crystal & case & theory & mean Si–O distance over 4 neighbors of the defect Si atom in a 96-site cell with one k-point [Å] \\
\hline
hafnon (HfO₄Si) & yttrium–silicon defect pair (Y_Hf–Si_Hf), q = -1, point group Cs & PBEsol at r2SCAN's lattice & 1.796 \\